Computed values

When RuOCp adsorbed on Ru(10-15) is calculated with rev-vdW-DF2 (remark: this method missed its lab check), the formation energy (reference phases: Ru(s), CH4(g), H2O(g), H2(g)) is 3.41 eV.
We ran optB88-vdW//rev-vdW-DF2 on SiCH3/NbSi2(10-12) (Si-terminated) (remark: the same calculation in rev-vdW-DF2 missed its lab check) and found that its formation energy (gas-phase references: CH4, SiH4, H2) is -0.49 eV.
When H interstitial near the Si(110) interface with SiO2 (0.0 Å into the Si from interface 2, bonded to 1 O at charge +1, bonded to 1 Si at charge -1, Fermi level at the VBM of Si, against H2 molecules) is calculated with HISS (remark: one site in one model; not checked against measurements), the formation energy of the 0 charge state is 1.51 eV and the formation energy of the -1 charge state is 2.35 eV.
We ran RPBE//rev-vdW-DF2 on the cyclo[C(CH3)(NCH3)N(CH3)SiH] surface species on iridium (111) (remark: the same calculation in rev-vdW-DF2 missed its lab check; a bond is so stretched that an adsorbate may be little more than its pieces; some starts fell apart, so it may be short-lived) and found that its formation energy w.r.t. CH4(g) + NH3(g) + SiH4(g) + H2(g) is 4.70 eV.
We ran rev-vdW-DF2 on SiFN(CH3)2 adspecies on the Si termination of C54 TiSi2(111) (remark: this method missed its lab check) and found that its formation energy w.r.t. CH4(g), NH3(g), SiH4(g), HF(g) and H2(g) is -0.40 eV.
When an interstitial O2 molecule in amorphous In-Ga-Zn oxide (In:Ga:Zn = 1:2:1) (at a site beside a void where it rests at charge 0 as a triplet O2 molecule, with O bonded to Zn at 2.37 Å, and O bonded to no metal, Fermi level at the conduction band minimum, against O2 gas) is calculated with r²SCAN (remark: a learned potential made the glass; not checked against measurements, and a related check on crystals missed; without dispersion; one site in one model; includes a lasting rearrangement of the glass), the energy required to form the defect in charge state 0 is 0.83 eV, the energy required to form the defect in charge state -1 is 0.17 eV and the energy required to form the defect in charge state -2 is -0.22 eV.
When CH2CHCHCH2O* on Rh(211) is calculated with r2SCAN+rVV10//rev-vdW-DF2 (remark: the same calculation in rev-vdW-DF2 missed its lab check; the slab's lower magnetic state isn't used), the formation energy (gas-phase references: CH4, H2O, H2) is 2.98 eV.
We ran r²SCAN on Cl_O in amorphous In-Zn oxide (In:Zn = 1:3) (O site with nearest neighbors before doping at 2.08, 2.11, 2.35 Å (In) and 2.15 Å (Zn), EC − EF = 0, energies referred to ½Cl2 and ½O2) (remark: a learned potential made the glass; not checked against measurements; one site in one model) and found that its energy required to form the defect in charge state +1 is 1.13 eV.
We ran DD-PBE0 on interstitial F in amorphous In-Ga-Zn oxide (In:Ga:Zn = 3:2:1) (at a site where it rests at charge -1 as a fluoride ion, with F bonded to In at 2.07 Å, Zn at 2.11 Å, Fermi level at the conduction band minimum, against ½F2) (remark: a learned potential made the glass; not checked against measurements; one site in one model) and found that its energy required to form the defect in charge state -1 is -3.39 eV.
We ran optB88-vdW//rev-vdW-DF2 on CHCCH adsorbed on the N-terminated (10-11) surface of ε-TaN (remark: the same calculation in rev-vdW-DF2 missed its lab check) and found that its E_form using CH4 gas and H2 gas as references is 2.62 eV.
We ran RPBE//rev-vdW-DF2 on SiCl adsorbed on W(110) (remark: the same calculation in rev-vdW-DF2 missed its lab check; some starts fell apart, so it may be short-lived) and found that its formation energy (gas-phase references: SiH4, HCl, H2) is -2.18 eV.
We ran RPBE//rev-vdW-DF2 on PtCl2(CO) adsorbed on Si-terminated PtSi(011) (axes b < a < c) (remark: the same calculation in rev-vdW-DF2 missed its lab check) and found that its formation energy relative to Pt(s), CH4(g), H2O(g), HCl(g) and H2(g) is 0.52 eV.
When the F_O defect in amorphous In2O3 (mean over sites, EF = E_CBM, vs. ½F2 and ½O2) is calculated with HISS (remark: a learned potential made the glass; not checked against measurements; the sites that gave a value needn't be typical; some sites trap no further electrons; some of its traps are shallow in r2SCAN, and may ionise in a larger cell), the energy required to form the defect in charge state -1 is 0.78 eV.
We ran HISS on O interstitial in amorphous InGaZnO4 (cooling rate 270 K/ps) (mean across sites, EF at CBM, reservoir ½O2) (remark: a learned potential made the glass; not checked against measurements, and a related check on crystals missed) and found that its energy required to form the defect in charge state 0 is 0.84 eV and its energy required to form the defect in charge state -2 is -2.04 eV.
We ran HISS on an O vacancy near the interface of amorphous SiO2 on amorphous InGaZnO4 (2.2 Å into the amorphous InGaZnO4 from interface 2, at a site bonded to 1 Ga + 2 Zn, Fermi level at the VBM of amorphous InGaZnO4, against O2 molecules) (remark: one site in one model; not checked against measurements) and found that its formation energy of the +1 charge state is 1.39 eV and its formation energy of the 0 charge state is 4.12 eV.
We ran r²SCAN on interstitial H near the interface of nitrided SiO2 on the polar faces of 4H-SiC (1.2 Å into the amorphous SiO2 from interface 2, the C face, (000-1), of 4H-SiC against nitrided SiO2, bonded to 1 N at charge +1, bonded to 1 C at charge -1, Fermi level at the VBM of 4H-SiC, against H2 molecules) (remark: one site in one model; not checked against measurements) and found that its formation energy of the +1 charge state is -1.16 eV.
When N on O's site in amorphous In-Ga-Zn oxide (In:Ga:Zn = 2:2:1) (at an O site originally bonded to In at 2.05 Å, In at 2.07 Å, In at 2.14 Å, Fermi level at the conduction band minimum, against ½N2 and ½O2) is calculated with DD-PBE0 (remark: a learned potential made the glass; not checked against measurements, and a related check on crystals missed; a single hole may be bound too weakly; one site in one model), the energy required to form the defect in charge state 0 is 4.70 eV.
When a single F-for-O substitution in an amorphous oxide with cation composition In:Ga:Zn = 10:1:1 (O site with O–In bonds of 2.09, 2.15 and 2.18 Å before defect formation, εF at the CBM, μ = ½E(F2) and ½E(O2)) is calculated with DD-PBE0 (remark: a learned potential made the glass; not checked against measurements; one site in one model), the energy required to form the defect in charge state +1 is -1.13 eV.
We ran r2SCAN+rVV10//rev-vdW-DF2 on CH2C(C)CH2/Al3Ta(110) (Al-terminated) (remark: the same calculation in rev-vdW-DF2 missed its lab check) and found that its E_form using CH4 gas and H2 gas as references is 5.12 eV.
We ran r2SCAN+rVV10//rev-vdW-DF2 on CHC on the (110) surface of molybdenum precovered with 6.2 oxygen atoms per nm² (lateral cell area: 1.12 nm²) (remark: the same calculation in rev-vdW-DF2 missed its lab check on clean surfaces) and found that its E_form using CH4 gas and H2 gas as references is 1.89 eV and its change in adsorbate binding energy from the clean surface (positive = weakened, negative = strengthened) is 0.71 eV.
We ran HSE06 on interstitial oxygen in amorphous indium gallium oxide (In:Ga = 2:1) (Fermi level at the CBM, chemical potential set by ½O2, site forming a peroxide-type O–O dimer in the 0 charge state, one atom with bond lengths of 2.07 Å to Ga and 2.31 and 2.55 Å to In, the other 2.14 and 2.19 Å to In) (remark: a learned potential made the glass; not checked against measurements, and a related check on crystals missed; one site in one model) and found that its energy required to form the defect in charge state 0 is 0.91 eV and its energy required to form the defect in charge state -2 is -0.44 eV.
When Ti(cyclo[CCHCHCHCH])(CH3)2Cp adsorbed on Si-terminated TiSi(210) (axes b < c < a) is calculated with r2SCAN+rVV10//rev-vdW-DF2 (remark: the same calculation in rev-vdW-DF2 missed its lab check), the E_form (ref. Ti(s), CH4(g), H2(g)) is 11.40 eV.
We ran r2SCAN+rVV10//rev-vdW-DF2 on CH2CH adsorbed at the Ni-terminated (100) face of δ-Ni2Si, with axes b < a < c (remark: the same calculation in rev-vdW-DF2 missed its lab check) and found that its E_form using CH4 gas and H2 gas as references is 1.87 eV.
We ran optB88-vdW//rev-vdW-DF2 on PH2* on Cu(111) (remark: the same calculation in rev-vdW-DF2 missed its lab check) and found that its E_form using PH3 gas and H2 gas as references is -0.68 eV.